Simulation summary

Sb2SSeI2 (P21/m), ε_[001] = -2.4%, uniaxial by DFT-r2SCAN → m_e* 0.35 mₑ
39R-SiC (R3m), +3% biaxial strain in the (0001) plane by GFN1-xTB (tight binding) → m_e* 0.68 mₑ [measured: unstrained SiC (alpha, wurtzite, P63mc): electron mass 0.6 m_e (300 K)]